Computed values

Q: What does RPBE//r2SCAN+rVV10 give for the etch step (*O)SiF(CH3)2 + HCl(g) → *OH + SiClF(CH3)2(g) (HCl breaking the last Si-O back bond) on (101) surface of α-cristobalite SiO2 with a single-silanol density of 4.9 nm⁻² (1.63 nm² slab model) (remark: r2SCAN+rVV10 missed its lab check on barriers)?
A: The activation energy from the adsorbed state is 1.16 eV, the ΔE‡ measured from the separated reactants is 1.16 eV and the activation energy of the reverse reaction starting from the adsorbed products is 0.98 eV.